Computed values

Calculations on La(B) in zinc-blende BAs with DD-RSH-CAM yield a nearest-neighbour La–As distance, charge state +1 of 2.59 Å, a magnitude of the La displacement from its lattice site for defect charge +1 of 0.92 Å, a nearest-neighbour La–As distance, charge state 0 of 2.66 Å and a magnitude of the La displacement from its lattice site for defect charge 0 of 0.93 Å.
Calculations on La(Ga) in CuAu-ordered Ga0.5Al0.5As (chemically ordered alloy) with DD-RSH-CAM (remark: this charge state isn't settled) yield a nearest-neighbour La–As distance, charge state +1 of 2.82 Å, a magnitude of the La displacement from its lattice site for defect charge +1 of 0.84 Å, a nearest-neighbour La–As distance, charge state 0 of 2.83 Å and a magnitude of the La displacement from its lattice site for defect charge 0 of 0.11 Å.